Simulation summary

mBEEF gives a (100)-oriented surface of tetragonal Au5 Mg1 Sr1 (space group I-4m2) (t_film = 3.6 Å) (remark: doubtful) a density of states N(E) averaged over approximately EF ± 0.2 eV of 0.370 states/eV per atom.